First-principles data

formula	space group	method	V/N [Å³/atom]
ZnHgAsO4	P-1	r²SCAN	14.6
SnIBr	Pnma	rev-vdW-DF2	33.9